| Compound | Symmetry | System | Functional | Remark | Result |
|---|---|---|---|---|---|
| Ba2WO5 | Pnma | Ce substituting for Ba (site 1 of 2), 1 in 8 | DFT-PBEsol | doubtful | net spin magnetic moment per cell 1 μ_B; maximum site-projected spin moment 0.880 μ_B |
| V9S8 | P1, #1 | neutral vanadium-site vacancy (v_V) (site 9 of 9), 34-atom cell, V-rich growth conditions | DFT (r2SCAN) | - | energy of formation 1.90 eV |
| Pd3V13 | Amm2, #38 | neutral vanadium-site vacancy (v_V) (site 4 of 7), 32 atoms per supercell | rev-vdW-DF2 | - | DOS within ~0.4 eV of EF 1.140 states/eV per atom |
| PbCa | P4/mmm, #123 | - | DFT (r2SCAN) | - | theoretical energy gap 0.00 eV |
| Sn3Ge4Se2Te5 | Cm | Sb substituting for Ge (site 1 of 4), 25% Sb | DFT (r2SCAN) | - | theoretical occupied-unoccupied gap 0.000 eV |
| Al4Ni2PtRu | P4/mmm, #123 | - | DFT (r2SCAN) | - | cell length a 4.165 Å; c lattice constant 5.861 Å |
| ZnLiCl3 | Cmc21, #36 | substitutional Cu on the Zn site (CuZn), 1 of 6 replaced | PBEsol+D3(BJ) | - | theoretical largest eigenvalue gap in the neighborhood of the Fermi level 3.887 eV; theoretical occupied-unoccupied gap 0.104 eV |
| Sn3TiS3Se5 | Pm, #6 | - | rVV10 | - | theoretical smallest direct gap 0.361 eV |
| CoRh2Ru | R-3m, #166 | - | vdW-DF | doubtful: it includes the strain energy of another functional's geometry | enthalpy of formation 0.14 eV per atom |
| Ca3V2O7 | I4/mmm | - | PBEsol+DMFT | - | maximum long-time d-shell magnetic moment in the paramagnetic phase 0.393 μ_B; largest instantaneous d-shell magnetic moment 1.569 μ_B; quasiparticle mass enhancement 1/Z 1.624 |
| CuPd4Sr2Si3 | P-4m2, #115 | - | DFT-PBEsol | - | DOS within ~0.4 eV of EF 0.510 states/eV per atom |
| SiAs | - | neutral As-on-Si antisite (site 2 of 3) in a sheet, 36-atom cell, As-rich | r2SCAN+D4 | - | energy of formation 1.23 eV |